With r2SCAN, we obtain for the complex formed by an oxygen interstitial and an aluminum-on-zinc substitution in ZnGaInO₄ (P2/m, no. 10) (Ga and Zn ordered in rows, charge -1, C1 symmetry, local vibrational mode: the 5th highest of 5 found about its light atoms, mostly of atoms other than the defect's O and Al) (remark: its lab check passed, but had no case like this; further local modes may be missing; may lie within the host's longitudinal optical band) a ν_harm(¹⁸O) − ν_harm(¹⁶O) for isotopic substitution of the defect O of -2.0 1/cm and a Δω_harm (¹⁶O → ¹⁸O at an O site 1.89 Å from the defect Al) of -16.9 1/cm.
With r2SCAN+rVV10, we obtain for a cobalt interstitial in 2H-WS₂ (P6₃/mmc, no. 194) a Co–S nearest-neighbour bond length for charge +1 of 2.13 Å and a Co–S nearest-neighbour bond length for charge 0 of 2.10 Å.
With HSE06 on r2SCAN geometries, we obtain for an O atom (bonded to 1 In and 3 Zn; 3.97 Å from the defect) at an O vacancy holding one H (charge -1; as H on metal; the missing O was bonded to 1 In, 1 Ga and 2 Zn; nearest metals Zn at 1.6 Å, In at 1.6 Å, Zn at 2.1 Å, Zn at 2.4 Å and Ga at 2.9 Å) in amorphous In-Ga-Zn oxide (In:Ga:Zn = 1:1:4) (remark: such values missed their lab check; a learned potential made the glass; it may ionize in a larger cell; metals trap two of the electrons, and in HSE06 such forms are almost never as stable as charge +1) a ¹⁷O QCC (C_Q) of 1.95 MHz.
Calculations on an O vacancy near the interface of orthorhombic Hf0.5Zr0.5O2(100) on amorphous SiO2 (0.3 Å into the orthorhombic Hf0.5Zr0.5O2 from interface 1, at a site bonded to 1 Hf + 1 Si + 1 Zr) with HSE06 (remark: one site in one model) yield a net spin magnetic moment in charge state -1 of 1 μB, a shortest distance between neighboring atoms across the vacancy, Si-Hf, charge state -1 of 2.72 Å and a peak single-atom spin from Hirshfeld population analysis, on Si, in the -1 charge state of 0.37 μB.
Calculations on cubic rocksalt (B1) GaN with zinc and silicon substituting 8.33% and 8.33% of the cations, respectively (0 GPa, Ga₄₀Zn₄Si₄N₄₈ quasirandom supercell, single configuration) with r2SCAN+rVV10 yield an effective coordination number of Ga of 5.9, a mean interatomic distance from Ga to its bonded neighbors of 2.098 Å, an effective coordination number of Si of 6.0, a mean interatomic distance from Si to its bonded neighbors of 1.951 Å, an effective coordination number of Zn of 5.9 and a mean interatomic distance from Zn to its bonded neighbors of 2.176 Å.
With ωB97M-V//ωB97X-D3(BJ), we obtain for the gas-phase dissociative electron attachment e⁻ + MeOCH2CH2OMe → CH3OCHCH2OCH3 + H⁻ (parent molecule: 1,2-dimethoxyethane) (remark: not checked against measurements) a thermochemical threshold at 0 K of 3.21 eV.
With r2SCAN-D4//ωB97X-D3(BJ), we obtain for gaseous GeF3Cl (name: chlorotrifluorogermane) (remark: this method's mean absolute error is over its lab check's limit) an ionization energy without geometry relaxation of 13.07 eV.
Calculations on gaseous Rh(CO)(PF3) (name: carbonyl(trifluorophosphine)rhodium) with ωB97X-D3(BJ) yield a ZPVE of 0.492 eV, a lowest vibrational frequency in the harmonic approximation of 29 1/cm and a highest harmonic frequency of 2123 1/cm.